rev-vdW-DF2 run on ordered W3Se0.5S1.5 (space group Amm2) (remark: doubtful: it includes the strain energy of another functional's geometry) finished: energy relative to the composition-weighted average of W3S2 and W3Se2 in their I4/mmm forms = 2.940 meV per atom